With r2SCAN on r2SCAN+rVV10 geometries, we obtain for a Si atom (in H5Si2; bonded to 2 H and Si, and to O of the surface) of reacted Si2H6 (split into H5Si2 (on O) and H (on Si)) on dried amorphous SiO2, with strained, exposed Si and 1.4 free OH per nm² (coverage 0.69 per nm²) (remark: one small patch, and a learned potential made the glass; the surface is metastable, as it has a lower form; other products may be lower) a ground-state Bader charge of Si of 1.94 e, a net Bader charge of the core-ionized silicon atom, core-hole charge included of 1.31 e and a ΔN_Bader of the adsorbate (core-hole state minus ground state, overestimates charge transfer) of 0.24.
Calculations on a surface Si atom (bonded to 3 Si, and to O of the adsorbate; 1.4 Å below the adsorbate-free surface's top heavy atom) beside reacted N2O (split into N2 (with no bond to the surface) and O (on Si)) on Si(100)-p(2×2) (clean, buckled dimers) (coverage 0.85 per nm²) with r2SCAN on r2SCAN+rVV10 geometries (remark: other products may be lower) yield a ground-state Bader charge of Si of 0.72 e and a net Bader charge of the core-ionized silicon atom, core-hole charge included of -0.30 e.
Calculations on a Zr-on-Si substitution in beta-trisilicon tetranitride (charge 0, atom: Si with 4 N at 1.68 to 1.74 Å, 3.2 Å from the defect) with DFT (r2SCAN) yield a ground-state Bader charge of Si of 3.09 e and a Si Bader charge variation ΔQ with respect to the perfect lattice of 0.01 e.